cubic In4P3N (space group #215) | PET-MAD-S 1.6 (machine-learned potential) | bulk modulus 78 GPa
trigonal Ga2CO (space group #156) | SevenNet-l3i5 (machine-learned potential) | bulk modulus 134 GPa
tetragonal YGe2TaO8 (space group #119) | MACE-MPA-0 (machine-learned potential) | bulk modulus 186 GPa
cubic CsKMg2F6 (space group #225) | vdW-DF-C09 | bulk modulus 78 GPa
cubic Sn3SiC4 (space group #215) | PBEsol | bulk modulus 154 GPa
monoclinic Fe5Ni2 (space group #12) | EAM (force field) | bulk modulus 134 GPa
orthorhombic SnPb3Ge2Si2 (space group #42) | PET-OMAD-S (machine-learned potential) (remark: doubtful: it relaxed to a cell whose proportions differ from the given one's by over 8%) | bulk modulus 45 GPa
TaNbAs2SbP (space group Cm) | PET-OMat-S (machine-learned potential) | bulk modulus 112 GPa
monoclinic Ta3GeSi5 (space group #5) | PET-MAD-S 1.6 (machine-learned potential) | bulk modulus 163 GPa
Ca2ZnSn (space group Amm2) | PET-OMAD-S (machine-learned potential) | bulk modulus 35 GPa
tetragonal CoAgCu (space group #107) | MACE-MPA-0 (machine-learned potential) | bulk modulus 120 GPa
rhombohedral Ta3W3Al2 (space group #155) | PET-OMAD-S (machine-learned potential) | bulk modulus 205 GPa
half-Heusler LiZnAs (space group #216) | PBE | bulk modulus 55 GPa
CuAu-ordered InGaP2 (space group P-4m2) | PBE+D4 | bulk modulus 74 GPa
Ga2AlInAsSb3 (space group Cm) | PBEsol | bulk modulus 52 GPa
trigonal Ga5AlAs5Sb (space group #156) | PET-OMat-S (machine-learned potential) | bulk modulus 56 GPa
cubic Ba2ZrTiO6 (space group #225) | PBEsol | bulk modulus 169 GPa
rhombohedral BaYbPBr (space group #160) | PET-OMat-S (machine-learned potential) (remark: doubtful: it relaxed to a cell whose proportions differ from the given one's by over 8%) | bulk modulus 34 GPa
Fe3Ni4 (space group C2/m) | EAM (force field) | bulk modulus 225 GPa
rock-salt ScC (space group #225) | MACE-MPA-0 (machine-learned potential) | bulk modulus 141 GPa
Hg5SSe4 (space group R3m) | Stillinger-Weber (force field) | bulk modulus 55 GPa
tetragonal In3P2Sb (space group #119) | PBEsol | bulk modulus 57 GPa
orthorhombic CdHg2ZnS4 (space group #38) | SevenNet-l3i5 (machine-learned potential) | bulk modulus 53 GPa
WMoGeSi3 (space group Amm2) | PET-MAD-S 1.6 (machine-learned potential) | bulk modulus 191 GPa
tetragonal YOI (space group #129) | MACE-MPA-0+D3(BJ) (machine-learned potential) | bulk modulus 31 GPa
HgTe (space group F-43m) | PET-OMat-S+D3(BJ) (machine-learned potential) | bulk modulus 41 GPa; vs experimental value: bulk modulus = 43.7 GPa (single crystal, 290 K, from measured single-crystal stiffnesses)
orthorhombic AlIn3As2Sb2 (space group #42) | PET-OMAD-S+D3(BJ) (machine-learned potential) | bulk modulus 54 GPa
monoclinic Cs2AgCuO2 (space group #12) | PBE | bulk modulus 18 GPa
rhombohedral CoAl4 (space group #166) | SevenNet-l3i5 (machine-learned potential) | bulk modulus 98 GPa
monoclinic K2PbSiTe4 (space group #12) | PBE | bulk modulus 25 GPa
orthorhombic SrCa3Zn2N4 (space group #38) | MACE-MPA-0 (machine-learned potential) | bulk modulus 78 GPa
TiMo3CN3 (space group P3m1) | PET-MAD-S 1.6 (machine-learned potential) | bulk modulus 267 GPa